Computed values

Calculations on Cl on Se's site beside a vacancy of Se across the layer in free-standing monolayer 2H-MoSe2 with r²SCAN+rVV10 (remark: not checked against measurements) yield an association energy for neutral pair from neutral constituents (positive if bound) of 0.70 eV.